First-principles data

KFeMo2O8 (P-3m1) by vdW-DF2 -> net magnetization 0.42 μB/atom
tetragonal Al₅CoIr₄ (P4/mmm, tetragonal), (110)-oriented surface, 8.4-Å-thick slab by r²SCAN -> net magnetization 0.06 μB/atom